Computed values

Formula	Case	Theory	Remark	⁶⁷Zn quadrupole coupling constant (C_Q) [MHz]
a-InGaZnO4 (cooling rate 270 K/ps)	Zn atom (bonded to 4 O; 3.92 Å from the defect) at interstitial H (charge -1; as H on metal; nearest metals Zn at 1.6 Å, In at 1.9 Å, Zn at 2.9 Å, In at 3.1 Å and Ga at 3.2 Å)	LAK on r²SCAN geometries	such values missed their lab check; a learned potential made the glass; usually not the lowest form at this charge	25.4